formula  space group  system  method  result
IrTeF  P3m1  -  r2SCAN+D3(BJ)  m<sub>h</sub>* (harmonic average over directions) 0.391 m0; polycrystalline shear modulus in the Voigt-Reuss-Hill approximation 30.31 GPa; Hill Young's modulus E<sub>H</sub> 78.17 GPa; single-crystal elastic constant C11 169.5 GPa; single-crystal elastic constant C12 64.22 GPa
Co<sub>5</sub>CuAl<sub>4</sub>  P4/mmm  -  DFT-LDA  average DOS within approximately ±0.2 eV of the Fermi level 0.734 states/eV per atom; spin polarization P close to the Fermi level -34.59 %; highest spin moment of any atom 0.352 μB
TiIr4Cu  F-43m  -  HSE  average DOS within approximately ±0.2 eV of the Fermi level 0.779 states/eV per atom
FeSbTe  P2<sub>1</sub>/c  -  r²SCAN  heat of formation 0.0 eV/atom
ZrTiTa2N4  Pmm2  -  r²SCAN  cell length a 3.006 angstrom; lattice parameter b 5.461 angstrom; unit-cell edge length c 5.232 angstrom; crystal density 10.77 g/cm³; mean nearest-neighbor separation 2.184 angstrom; shortest Ti nearest-neighbour distance 2.193 angstrom
2H-LiTaS2  P63/mmc  -0.5% uniaxial strain along [1-100]  HSE06@PBE  calculated minimum direct band gap 2.071 eV
L11 PtCu  R-3m  -0.5% uniaxial strain along [11-20]  AM05  average DOS within approximately ±0.2 eV of the Fermi level 0.439 states/eV per atom; average v<sub>F</sub> 7.211 10⁵ m/s
Sr4IrAg3  R-3m  -  HISS  calculated bandgap 0.0 eV